Calculated properties

Ru₂NbZr (P4/mmm) by r²SCAN → ρ0λ within the basal plane 10.50 10⁻¹⁶ Ω m², c-axis resistivity–mean free path product 8.681 10⁻¹⁶ Ω m²
AgZnSr₂P₂ (P6̄m2) by PBEsol → ρ0λ within the basal plane 14.66 10⁻¹⁶ Ω m², c-axis resistivity–mean free path product 75.46 10⁻¹⁶ Ω m², ν_VRH 0.286, longitudinal sound velocity vl (polycrystalline) 4.378 km s⁻¹, polycrystalline shear wave velocity 2.396 km s⁻¹, θD from the mean sound velocity 282.7 K
CuO (P4₂/mmc) by PBEsol → ρ0λ within the basal plane 15.73 10⁻¹⁶ Ω m², c-axis resistivity–mean free path product 8.010 10⁻¹⁶ Ω m²
PdCu (P3m1) by r²SCAN → ρ0λ within the basal plane 6.725 10⁻¹⁶ Ω m², c-axis resistivity–mean free path product 14.01 10⁻¹⁶ Ω m²
AgPdYMg (R3m), with the lattice vectors of MgLaPdAg by r²SCAN → ρ0λ within the basal plane 10.26 10⁻¹⁶ Ω m², c-axis resistivity–mean free path product 22.37 10⁻¹⁶ Ω m²
MoPt (P4/nmm) by r²SCAN → ρ0λ within the basal plane 6.751 10⁻¹⁶ Ω m², c-axis resistivity–mean free path product 15.03 10⁻¹⁶ Ω m²
Sc₂SbTe (R3m) by r²SCAN → ρ0λ within the basal plane 16.23 10⁻¹⁶ Ω m², c-axis resistivity–mean free path product 45.10 10⁻¹⁶ Ω m²
VNbC2 (P-6m2), on the lattice of TaNbC2 by r²SCAN → ρ0λ within the basal plane 11.65 10⁻¹⁶ Ω m², c-axis resistivity–mean free path product 6.601 10⁻¹⁶ Ω m²